When the oxygen vacancy near the interface between nitrided SiO<sub>2</sub> and the polar faces of 4H-SiC (5.4 Å into the amorphous SiO2 from interface 2, the C face, (000-1), of 4H-SiC against nitrided SiO2, at a site bonded to 2 Si) is calculated with TASK (remark: one site in one model; one charge is only metastable; the carrier is trapped on other atoms nearby; its rebonding leaves an atom further out short of a bond; not converged with the cell's size; the same calculation in HSE06 missed its lab check), the transition level above valence band of 4H-SiC (+2/+1) is -0.09 eV.